{"compound": "Mo3ReS8", "space_group": "Pmm2", "system": "-1.6% biaxial strain in the (010) plane", "method": "rev-vdW-DF2", "volume [Å³/atom]": 17.3}
{"compound": "NiAs-type BaO", "space_group": "P63/mmc, no. 194", "system": "+0.5% biaxial strain in the (0001) plane", "observed": "unstrained BaO (NaCl type, Fm-3m): smallest direct gap 3.98 eV (single crystal, 2 K, direct gap at X point)", "method": "PBE0+SOC", "calculated smallest direct gap [eV]": 4.555}